gaseous SeOF3 (name: trifluorooxoselenium) was studied in binary-encounter-Bethe (BEB) theory on G0W0 levels//ωB97X-D3(BJ) (remark: not checked against measurements), where its total electron-impact ionization cross section at 200 eV equals 7.26 Å², its total electron-impact ionization cross section at 500 eV equals 4.74 Å² and its total electron-impact ionization cross section at 1000 eV equals 3.00 Å².
gaseous NbOCl3 (name: trichlorooxoniobium) was studied in binary-encounter-Bethe (BEB) theory on G0W0 levels//ωB97X-D3(BJ) (remark: not checked against measurements), where its total electron-impact ionization cross section at 200 eV equals 11.8 Å², its total electron-impact ionization cross section at 500 eV equals 6.95 Å² and its total electron-impact ionization cross section at 1000 eV equals 4.22 Å².